Simulation summary

## Nb2Ir2GeSi (space group Pm)
DFT (r2SCAN) results
electron density of states mass: 0.39 m_e
effective density of conduction states at 300 K: 6.1e+18 per cm³
distance to the next conduction band: 0.04 eV
hole mass: 0.74 m_e
hole density of states mass: 1.9 m_e
effective density of valence states at 300 K: 6.6e+19 per cm³

## ZrPt5Zn4 (space group P4/mmm)
DFT (r2SCAN) results
unscreened plasma energy of free electrons: 5.43 eV
least unscreened plasma energy over polarisations: 4.61 eV
lowest plasmon: 19.01 eV
plasmonic quality −ε1/ε2 at 633 nm: 0.52
sunlight absorbed by an opaque piece: 36 %
daylight through a 10 nm film: 29 %

## Ce2CrRhP2O2 (space group P-4m2)
DFT (r2SCAN) results
net magnetic moment: 0.24 μB per atom

## SrGaF₅ (space group I4/m, #87)
DFT (r2SCAN) results
distance to the next valence band: 0.00 eV

## Ca₃Pt₇Si₂ (space group R3̄m, #166)
DFT (r2SCAN) results
remark: metallic, and in good metals electrons carry most of the heat
bulk over shear modulus: 2.33
longitudinal sound speed: 4.36 km/s
transverse sound speed: 2.28 km/s
mean sound speed: 2.55 km/s
Debye temperature: 289 K
minimum lattice thermal conductivity: 0.72 W/(m K)

## VAs2 (space group C2/m)
DFT (r2SCAN) results
reflectance (450 nm): 54 %
reflectance (550 nm): 52 %
reflectance (633 nm): 51 %
reflectance (650 nm): 51 %

## AgNiPdO₄ (space group Imma, #74)
r2SCAN+U results
nearest neighbours (Ni–O): 1.95 Å
nearest neighbours (Pd–O): 2.02 Å
nearest neighbours (Ag–O): 2.16 Å

## MnFe₃Ni₆ (space group P2₁/m, #11)
DFT (r2SCAN) results
electrons per atom (filled shells, Mn 3d): 5.7
band centre from the Fermi level (filled shells, Mn 3d): -2.61 eV
electrons per atom (filled shells, Fe 3d): 6.7
band centre from the Fermi level (filled shells, Fe 3d): -3.17 eV
electrons per atom (filled shells, Ni 3d): 8.8
band centre from the Fermi level (filled shells, Ni 3d): -2.33 eV

## La₃NiGa₃ (space group C2/m, #12)
DFT (r2SCAN) results
formation energy: -0.60 eV per atom

## Tm₂AlSi₂ (space group Immm, #71)
DFT (r2SCAN) results
permittivity at 633 nm (ε1): 5.6
permittivity at 633 nm (ε2): 20

## CaCuGa₂ (space group Cmcm, #63)
DFT (r2SCAN) results
shear modulus: 33.6 GPa
Young's modulus: 83.8 GPa
Poisson ratio: 0.25
density: 5.46 g/cm³
hydrostatic bulk modulus: 47.2 GPa
universal anisotropy index: 1.9

## C₅H₁₀N₇NaO₂ (space group P1̄, #2)
r2SCAN+rVV10 results
electron mass (at 6° from [10−1]): 7.8 m_e
electron mass (at 14° from [111]): 8.4 m_e
electron mass (at 20° from [1−11]): 32 m_e

## Mg₂MnPuO₆ (space group R3, #146)
r2SCAN+U shifted to the HSE06 gap results
refractive index at 589 nm (across c): 2.59
refractive index at 589 nm (along c): 2.75

## BaAuSi (space group P6̄m2, #187)
DFT (r2SCAN) results
permittivity at 633 nm (ε1): -5.6
permittivity at 633 nm (ε2): 12

## Mn₂Ga (space group I4/mmm, #139)
DFT (r2SCAN) results
density: 6.85 g/cm³

## KAgMnBr₄ (space group P2₁/m, #11)
r2SCAN+U+rVV10 results
hole mass (along b): 0.65 m_e